First-principles data

beta-gallium(III) oxide, Be-for-Ga substitution, Ga site in a shell of 4 O, mean radius 1.84 Å, charge states 0 and -1 with net moments of 1 μB and 0 μB respectively
functional: HISS
remark: this method missed its lab check
transition level ε(0/−1) measured from the VBM: 1.88 eV
transition level ε(0/−1) measured down from the CBM: 3.51 eV

ordered Hf₀.₅Zr₀.₅O₂ [Cmmm], Re-for-Hf substitution
functional: DD-RSH-CAM
remark: spin-orbit coupling matters here, and is left out; less sure for a partly filled d or f shell; the carriers may be the host's own; a charge may not be stable
transition level ε(−2/−3) measured from the VBM: 6.21 eV
transition level ε(−2/−3) measured down from the CBM: 0.31 eV

diamond cubic Si [Fd-3m], Pt on Si's site next to interstitial F, net spin 1 μB at charge 0 and 0 μB at charge -1, in a metastable form at charge 0
functional: r²SCAN
remark: this method missed its lab check
transition level ε(0/−1) measured from the VBM: 0.35 eV
transition level ε(0/−1) measured down from the CBM: 0.43 eV